Calculated properties

We ran rev-vdW-DF2 on HfSn2O6 (space group P-31m) (+2.4% uniaxial strain along [0001]) and found that its volume per atom is 12.4 Å3/atom.

When NaLa2TaS4O2 (space group P1) is calculated with PBEsol (remark: doubtful: the cell and its end members may not have kept one structure), the mixing energy relative to NaLa2TaO6 and NaLa2TaS6 in the R3 structure is -62.72 meV per atom.

When Fe4HfPd (space group F-43m) (+2.25% [110]/[001] shear strain) is calculated with r²SCAN (remark: without LO-TO splitting), the highest Γ-point phonon frequency is 370 1/cm.

We ran SCAN+rVV10 on Ba2HgO3 (space group R-3m) and found that its electron effective mass m* is 1.00 m_0.

We ran v2-sregTM on Hf2N4VZr (space group P4mm) (remark: not the ground state) and found that its near-Fermi-level density of states (DOS, window half-width ≈ 0.2 eV) is 0.400 states/eV per atom and its spin polarisation near the Fermi level is 29.44 %.

When GeHfO8Si2 (space group Cmm2) is calculated with r²SCAN, the lowest zone-center optical phonon frequency (negative if imaginary) is 68.10 1/cm.

When As3Mg2PSi2 (space group C2) is calculated with HSE06, the harmonic average of the effective mass of holes over crystal directions is 0.284 m_0.

We ran HSE06 on PtAgIn6 (space group P-6m2) and found that its volume per atom is 23.6 Å3/atom.